Calculated properties

1. NbHg6 (Fm-3m, no. 225): PBEsol N(E) within ~0.2 eV of EF 0.888 states/eV per atom